Calculated properties

At the r²SCAN ΔSCF level, a Ta atom (bonded to 1 H at 1.78 Å, 2 O at 2.03 to 2.10 Å and 5 N at 2.25 to 2.44 Å; bonded to the added H; 0.5 Å outside the electrode's outer plane) at interstitial H (1.8 Å into the amorphous HfO2 from the electrode's outer plane) in a stack of amorphous HfO2 between TaN(001) electrodes with 4.8 more O per nm² (remark: atoms' shifts narrowly missed their lab check; one small model of the interface; the stack has a lower, rebuilt form) shows a difference of the Ta 4f binding energy from that of gaseous TaF5 (the solid's counted from the Fermi level, and the gas's from the vacuum level) of -10.81 eV and a core-level Ta 4f binding-energy shift (relative to the mean line inside the electrode without the defect) of 1.05 eV.

At the LAK ΔSCF on r²SCAN geometries level, a Ta atom (bonded to 5 N at 2.18 to 2.34 Å; 1.9 Å from the defect's centre; 4.4 Å into the electrode from the electrode's other outer plane) at an N vacancy (4.4 Å into the electrode from the electrode's outer plane) in a stack of metal-insulator-metal stack (amorphous SiO2, TaN(001) electrodes, O excess of 4.0 atoms/nm²) (remark: atoms' shifts narrowly missed their lab check; one small model of the interface) shows a difference of the Ta 4f binding energy from that of gaseous TaF5 (the solid's counted from the Fermi level, and the gas's from the vacuum level) of -12.12 eV and a core-level Ta 4f binding-energy shift (relative to the mean line inside the electrode without the defect) of -0.38 eV.